DFT results

r2SCAN+rVV10 run on ordered Na₂Se₀.₈S₀.₂ (space group I4/m, no. 87) finished: energy separation between the two highest valence bands = 0.00 eV
r2SCAN+rVV10 run on Cs5(AsO4)F2 (space group Amm2) finished: energy separation between the two highest valence bands = 0.01 eV
DFT-r2SCAN run on double perovskite Cs2AgInF6 (space group Fm-3m) finished: energy separation between the two highest valence bands = 0.00 eV
DFT-r2SCAN run on YLi₅S₄ (space group Immm, no. 71) finished: energy separation between the two highest valence bands = 0.30 eV